Computed values

With PET-OMat-S (machine-learned potential), we obtain for CSn3 (Pmmn, #59) a formation energy of 0.57 eV per atom.

Calculations on Te incorporated on the I sublattice in BaH4O2I2 (C2/c, #15) (sublattice concentration 1/8) with HSE06 hybrid DFT yield a calculated largest energy gap near the Fermi level of 2.796 eV, a calculated gap between the highest occupied and lowest unoccupied levels of 1.327 eV, a total magnetic moment per cell of 1 Bohr magnetons and a largest on-site spin moment of 0.448 Bohr magnetons.

With r2SCAN+SOC, we obtain for the (110) facet of CuRh4 (I4/m, #87) (8.4 Å thin film) a calculated energy band gap of 0.00 eV.

With r2SCAN+SOC, we obtain for a neutral S-on-Se antisite defect in a sheet of WNbS3Se (simulation box of 36 atoms) (remark: doubtful) a WF of 6.02 eV.